DFT results

[r2SCAN+U] paramontroseite VO2 (space group Pnma), at 600 K: lattice thermal conductivity (a) = 5.3 W/(m K), lattice thermal conductivity (b) = 8.4 W/(m K), lattice thermal conductivity (c) = 3.6 W/(m K)
[DFT (r2SCAN)] Zn4CsP3 (space group P4/mmm) (remark: without LO-TO splitting): top optical phonon = 319 cm⁻¹
[hybrid DFT (HSE06)] Bi3SbTe6 (space group R-3m), Te 3d5/2 XPS peak: binding energy from the valence band top = 569.12 eV
[HSE06 + spin-orbit coupling] BiSiTe3 (space group R-3), n-type conduction: Seebeck coefficient at 300 K (doping 1e+18 per cm³) = -264 μV/K, Seebeck coefficient at 300 K (doping 1e+19 per cm³) = -114 μV/K, Seebeck coefficient at 300 K (doping 1e+20 per cm³) = -55 μV/K
[DFT (r2SCAN)] YSeF (space group P21/m), at 300 K: lattice thermal conductivity within one 100 nm grain (a) = 1.5 W/(m K), lattice thermal conductivity within one 100 nm grain (b) = 3.0 W/(m K), lattice thermal conductivity within one 100 nm grain (c) = 1.6 W/(m K)
[DFT (r2SCAN)] TiLuO3Cl (space group C2/m), at 600 K: frequency below which heat is carried in 100 nm grains (50%) = 70 cm-1, frequency below which heat is carried in 100 nm grains (90%) = 452 cm-1
[DFT (r2SCAN)] Zr2Al4C5 (space group R-3m), at 600 K: cubic forces at classical thermal displacements percent of harmonic = 18, four phonon percent of heat carrying phonons scattering = 7, tunnelling percent of conductivity = 4
[DFT (r2SCAN)] BaPt(AsO4)2 (space group C2/m): strongest infrared line = 723 cm-1, strongest infrared line's intensity = 2153 km/mol, total infrared intensity = 7268 km/mol, highest polar longitudinal frequency = 903 cm-1